Computed values

Nb5CrSn5 [Immm] by DFT (PBE) => magnetic moment per atom 0.23 μB per atom